Compound	Symmetry	Theory	max. long-lived d moment (PM state) [Bohr magnetons]	Maximum instantaneous local moment of a d shell [Bohr magnetons]	Effective mass enhancement
AlB2-type CrB<sub>2</sub>	-	PBEsol+DMFT	1.052	2.144	2.564
V2Mn3Al	Cmmm	PBEsol+DMFT	1.082	2.269	2.143